First-principles data

Calculations on a neutral oxygen vacancy defect (Va_O) in VSbO5 (space group C2/c, #15) (O-rich regime) with r²SCAN yield a formation enthalpy of 2.67 eV.

With HSE06+D3, we obtain for a neutral S vacancy in TlBi3In7SbS18 (space group Pm) (S-rich) a formation enthalpy of 0.75 eV.

With r²SCAN, we obtain for a neutral selenium vacancy defect (Vac_Se) in Ba3Ge4Se (space group I4/mcm, #140) (Se-rich regime) a formation enthalpy of 4.52 eV.

Calculations on a neutral O vacancy in M-type GdTaO4 (space group C2/c) (O-rich) with r²SCAN yield a formation enthalpy of 6.35 eV.

Calculations on a neutral Ni vacancy in half-Heusler HfNiSn (space group F-43m) (Ni-rich) with r2SCANh yield a formation enthalpy of 2.46 eV.

With r2SCAN+U, we obtain for a neutral oxygen vacancy defect (Vac_O) in gamma-nickel orthosilicate (O-rich regime) a formation enthalpy of 5.82 eV.

Calculations on a neutral iron vacancy defect (Vac_Fe) in Fe3Al2Si3 (space group P-1, #2) (Fe-rich regime) with r²SCAN yield a formation enthalpy of 1.78 eV.

Calculations on a neutral zinc vacancy defect (Vac_Zn) in ZnTi2N3 (space group R3m, #160) (Zn-rich regime) with r²SCAN yield a formation enthalpy of 0.26 eV.

With r²SCAN, we obtain for a neutral Fe vacancy in Fe4AlSi3 (space group Im-3m) (Fe-rich) a formation enthalpy of 0.88 eV.

With r²SCAN, we obtain for a neutral oxygen vacancy defect (Vac_O) in Pb3HgRu4O14 (space group Pmna, #53) (O-rich regime) a formation enthalpy of 0.48 eV.

With r²SCAN, we obtain for a neutral oxygen vacancy defect (Vac_O) in aluminate sodalite Sr4Al6WO16 (space group I-43m, #217) (O-rich regime) a formation enthalpy of 4.71 eV.

Calculations on a neutral silver vacancy defect (Vac_Ag) in AgHg2InS4 (space group I-42m, #121) (Ag-rich regime) with r²SCAN yield a formation enthalpy of 1.07 eV.